Computed values

| crystal | functional | shortest distance to an Co atom at the transition state of the lowest-barrier hop [angstrom] | transition-state height above the clean surface's topmost atom, for the lowest-barrier hop [angstrom] | Bader partial charge at the lowest-barrier hop's transition state [e] | unsigned Hirshfeld spin moment of the adatom in the transition state for the easiest hop [Bohr magnetons] |
|---|---|---|---|---|---|
| single Cl adatom on bare CoSi2(111), ending in a Si-Co-Si trilayer | r²SCAN+rVV10 | 2.29 | 1.68 | -0.54 | 0.00 |